DFT results

## hexagonal La2O3, nitrogen atom occupying an oxygen lattice site next to a nitrogen atom occupying an oxygen lattice site, charge +3, at a 4-fold site of O, C2h symmetry, atom: the other of the defect's two N, with 1 N and 4 La as neighbours
r2SCAN meta-GGA results
on-site force constant along the stiffest axis (all other atoms fixed): 92.0 eV/Å²
on-site force constant along the intermediate principal axis (all other atoms fixed): 7.86 eV/Å²
on-site force constant along the softest direction (all other atoms fixed): 2.18 eV/Å²

## 4H-SiC, boron atom occupying a carbon lattice site, 4H polytype, charge 0, nearly C3v symmetry, atom: the defect's B, with 4 Si as neighbours
r2SCAN meta-GGA results
on-site force constant along the stiffest axis (all other atoms fixed): 25.7 eV/Å²
on-site force constant along the intermediate principal axis (all other atoms fixed): 21.5 eV/Å²
on-site force constant along the softest direction (all other atoms fixed): 13.8 eV/Å²

## rutile GeO2, nitrogen atom occupying an oxygen lattice site next to the oxygen vacancy, charge +4, C1 but nearly Cs symmetry, atom: the defect's N, with 1 O and 2 Ge as neighbours
r2SCAN meta-GGA results
on-site force constant along the stiffest axis (all other atoms fixed): 47.0 eV/Å²
on-site force constant along the intermediate principal axis (all other atoms fixed): 41.5 eV/Å²
on-site force constant along the softest direction (all other atoms fixed): 2.40 eV/Å²

## beta-Ga2O3 in C2/m, #12, aluminum atom occupying a gallium lattice site next to interstitial oxygen, charge 0, at a 6-fold site of Ga and a 3-fold site of O, C1 symmetry, atom: the defect's Al, with 6 O as neighbours
r2SCAN meta-GGA results
on-site force constant along the stiffest axis (all other atoms fixed): 25.4 eV/Å²
on-site force constant along the intermediate principal axis (all other atoms fixed): 18.2 eV/Å²
on-site force constant along the softest direction (all other atoms fixed): 15.2 eV/Å²

## bixbyite In2O3, aluminum atom occupying an indium lattice site next to a molybdenum atom occupying an indium lattice site, charge +3, C1 symmetry, atom: the defect's Al, with 5 O as neighbours
r2SCAN meta-GGA results
remark: the structure may be metastable in r2SCAN; further local modes may be missing
on-site force constant along the stiffest axis (all other atoms fixed): 15.9 eV/Å²
on-site force constant along the intermediate principal axis (all other atoms fixed): 14.5 eV/Å²
on-site force constant along the softest direction (all other atoms fixed): 11.1 eV/Å²

## cuprite Cu2O, copper vacancy next to the hydrogen interstitial, charge 0, C3v symmetry, atom: the defect's H, with 1 O as neighbours
r2SCAN meta-GGA results
remark: may depend on the cell's size and k-points
on-site force constant along the stiffest axis (all other atoms fixed): 20.8 eV/Å²
on-site force constant along the intermediate principal axis (all other atoms fixed): 4.76 eV/Å²
on-site force constant along the softest direction (all other atoms fixed): 4.75 eV/Å²
harmonic zero-point energy difference (H minus D): 82 meV

## zinc blende ZnS, sulfur vacancy next to the hydrogen interstitial, charge +1, C2v symmetry, atom: the defect's H, with 2 Zn as neighbours
r2SCAN meta-GGA results
on-site force constant along the stiffest axis (all other atoms fixed): 4.90 eV/Å²
on-site force constant along the intermediate principal axis (all other atoms fixed): 2.31 eV/Å²
on-site force constant along the softest direction (all other atoms fixed): 1.43 eV/Å²
harmonic zero-point energy difference (H minus D): 46 meV

## rutile SnO2 in P42/mnm, #136, fluorine atom occupying an oxygen lattice site next to a nitrogen atom occupying an oxygen lattice site, charge 0, C2v symmetry, atom: the defect's N, with 3 Sn as neighbours
r2SCAN meta-GGA results
on-site force constant along the stiffest axis (all other atoms fixed): 31.4 eV/Å²
on-site force constant along the intermediate principal axis (all other atoms fixed): 29.3 eV/Å²
on-site force constant along the softest direction (all other atoms fixed): 3.55 eV/Å²

## α-Al2O3 in R-3c, #167, nitrogen atom occupying an oxygen lattice site next to a nitrogen atom occupying an oxygen lattice site, charge +1, C1 symmetry, atom: the other of the defect's two N, with 1 N and 3 Al as neighbours
r2SCAN meta-GGA results
on-site force constant along the stiffest axis (all other atoms fixed): 30.3 eV/Å²
on-site force constant along the intermediate principal axis (all other atoms fixed): 20.8 eV/Å²
on-site force constant along the softest direction (all other atoms fixed): 12.4 eV/Å²

## diamond-cubic Ge in Fd-3m, #227, phosphorus on a lattice site next to phosphorus on a lattice site, at the measured lattice, charge 0, D3d symmetry, atom: the other of the defect's two P, with 3 Ge and 1 P as neighbours
r2SCAN meta-GGA results
remark: a nearby empty level may soften the modes too much; the cell may be too small; may depend on the cell's size and k-points
on-site force constant along the stiffest axis (all other atoms fixed): 11.5 eV/Å²
on-site force constant along the intermediate principal axis (all other atoms fixed): 11.4 eV/Å²
on-site force constant along the softest direction (all other atoms fixed): 2.77 eV/Å²

## wurtzite GaN in P63mc, #186, manganese atom occupying a gallium lattice site next to a phosphorus atom occupying a nitrogen lattice site, charge +2, C3v symmetry, atom: the defect's P, with 1 Mn and 3 Ga as neighbours
r2SCAN meta-GGA results
on-site force constant along the stiffest axis (all other atoms fixed): 19.5 eV/Å²
on-site force constant along the intermediate principal axis (all other atoms fixed): 16.9 eV/Å²
on-site force constant along the softest direction (all other atoms fixed): 16.8 eV/Å²

## rhombohedral LaAlO3, nitrogen atom occupying an oxygen lattice site next to a nitrogen atom occupying an oxygen lattice site, charge +1, C1 symmetry, atom: the other of the defect's two N, with 1 N, 1 Al and 2 La as neighbours
r2SCAN meta-GGA results
on-site force constant along the stiffest axis (all other atoms fixed): 29.2 eV/Å²
on-site force constant along the intermediate principal axis (all other atoms fixed): 18.2 eV/Å²
on-site force constant along the softest direction (all other atoms fixed): 13.3 eV/Å²

## h-BN in P63/mmc, O on N's site next to O on N's site, at the measured lattice, charge -1, C1 symmetry, atom: the defect's O with the longer distance to its nearest B, with 2 B as neighbours
r2SCAN meta-GGA results
on-site force constant along the stiffest axis (all other atoms fixed): 34.2 eV/Å²
on-site force constant along the intermediate principal axis (all other atoms fixed): 26.8 eV/Å²
on-site force constant along the softest direction (all other atoms fixed): 8.70 eV/Å²

## B3 AlAs, carbon atom occupying an arsenic lattice site next to a silicon atom occupying an aluminum lattice site, charge 0, C3v symmetry, atom: the defect's Si, with 1 C and 3 As as neighbours
r2SCAN meta-GGA results
remark: further local modes may be missing
on-site force constant along the stiffest axis (all other atoms fixed): 15.1 eV/Å²
on-site force constant along the intermediate principal axis (all other atoms fixed): 10.8 eV/Å²
on-site force constant along the softest direction (all other atoms fixed): 10.8 eV/Å²

## monoclinic ZrO2, sulfur atom occupying an oxygen lattice site, charge 0, at a 3-fold site of O, C1 symmetry, atom: the defect's S, with 4 Zr and 7 O as neighbours
r2SCAN meta-GGA results
on-site force constant along the stiffest axis (all other atoms fixed): 27.7 eV/Å²
on-site force constant along the intermediate principal axis (all other atoms fixed): 11.1 eV/Å²
on-site force constant along the softest direction (all other atoms fixed): 6.69 eV/Å²

## orthorhombic HfO2 in Pca21, #29, hafnium vacancy next to the hydrogen interstitial, charge -1, C1 symmetry, atom: the defect's H, with 1 O as neighbours
r2SCAN meta-GGA results
on-site force constant along the stiffest axis (all other atoms fixed): 43.1 eV/Å²
on-site force constant along the intermediate principal axis (all other atoms fixed): 3.74 eV/Å²
on-site force constant along the softest direction (all other atoms fixed): 1.08 eV/Å²
harmonic zero-point energy difference (H minus D): 87 meV

## zinc blende GaAs in F-43m, #216, oxygen atom occupying an arsenic lattice site next to the hydrogen interstitial, charge +2, Cs symmetry, atom: the defect's H, with 1 O as neighbours
r2SCAN meta-GGA results
on-site force constant along the stiffest axis (all other atoms fixed): 45.3 eV/Å²
on-site force constant along the intermediate principal axis (all other atoms fixed): 3.49 eV/Å²
on-site force constant along the softest direction (all other atoms fixed): 0.86 eV/Å²
harmonic zero-point energy difference (H minus D): 87 meV

## anatase TiO2, aluminum atom occupying a titanium lattice site next to a nitrogen atom occupying an oxygen lattice site, charge +1, C1 but nearly Cs symmetry, atom: the defect's N, with 1 O, 1 Al and 1 Ti as neighbours
r2SCAN meta-GGA results
on-site force constant along the stiffest axis (all other atoms fixed): 39.1 eV/Å²
on-site force constant along the intermediate principal axis (all other atoms fixed): 25.1 eV/Å²
on-site force constant along the softest direction (all other atoms fixed): 4.52 eV/Å²

## wurtzite AlN in P63mc, #186, oxygen atom occupying a nitrogen lattice site, charge -1, Cs symmetry, atom: the defect's O, with 3 Al as neighbours
r2SCAN meta-GGA results
on-site force constant along the stiffest axis (all other atoms fixed): 28.9 eV/Å²
on-site force constant along the intermediate principal axis (all other atoms fixed): 17.7 eV/Å²
on-site force constant along the softest direction (all other atoms fixed): 6.33 eV/Å²

## 2H-WS2 in P63/mmc, #194, nitrogen atom occupying a sulfur lattice site next to a tantalum atom occupying a tungsten lattice site, 2H polytype, at the measured lattice, charge -1, Cs symmetry, atom: the defect's N, with 2 W and 1 Ta as neighbours
r2SCAN meta-GGA results
on-site force constant along the stiffest axis (all other atoms fixed): 18.6 eV/Å²
on-site force constant along the intermediate principal axis (all other atoms fixed): 18.1 eV/Å²
on-site force constant along the softest direction (all other atoms fixed): 16.3 eV/Å²

## 2H-MoS2, oxygen atom occupying a sulfur lattice site next to an oxygen atom occupying a sulfur lattice site, 2H polytype, at the measured lattice, charge 0, D3h symmetry, atom: the other of the defect's two O, with 3 Mo and 1 O as neighbours
r2SCAN meta-GGA results
on-site force constant along the stiffest axis (all other atoms fixed): 19.4 eV/Å²
on-site force constant along the intermediate principal axis (all other atoms fixed): 12.0 eV/Å²
on-site force constant along the softest direction (all other atoms fixed): 12.0 eV/Å²

## ZB InP, phosphorus on the indium site next to phosphorus on the indium site, charge -2, C1 symmetry, atom: the other of the defect's two P, with 3 P as neighbours
r2SCAN meta-GGA results
remark: further local modes may be missing
on-site force constant along the stiffest axis (all other atoms fixed): 15.6 eV/Å²
on-site force constant along the intermediate principal axis (all other atoms fixed): 12.4 eV/Å²
on-site force constant along the softest direction (all other atoms fixed): 8.23 eV/Å²

## CaF2 in Fm-3m, vacancy of Ca next to interstitial H, charge -1, C2v symmetry, atom: the defect's H, with 2 F and 1 Ca as neighbours
r2SCAN meta-GGA results
on-site force constant along the stiffest axis (all other atoms fixed): 7.26 eV/Å²
on-site force constant along the intermediate principal axis (all other atoms fixed): 5.63 eV/Å²
on-site force constant along the softest direction (all other atoms fixed): 5.14 eV/Å²
harmonic zero-point energy difference (H minus D): 68 meV

## B1 MgO, boron atom occupying a magnesium lattice site next to a sodium atom occupying a magnesium lattice site, charge -1, Cs symmetry, atom: the defect's Na, with 6 O and 1 B as neighbours
r2SCAN meta-GGA results
on-site force constant along the stiffest axis (all other atoms fixed): 12.9 eV/Å²
on-site force constant along the intermediate principal axis (all other atoms fixed): 10.6 eV/Å²
on-site force constant along the softest direction (all other atoms fixed): 8.62 eV/Å²

## cubic Y2O3 in Ia-3, Al on Y's site next to interstitial O, charge +2, C1 symmetry, atom: the defect's O, with 2 O, 1 Al and 1 Y as neighbours
r2SCAN meta-GGA results
on-site force constant along the stiffest axis (all other atoms fixed): 29.3 eV/Å²
on-site force constant along the intermediate principal axis (all other atoms fixed): 14.6 eV/Å²
on-site force constant along the softest direction (all other atoms fixed): 7.75 eV/Å²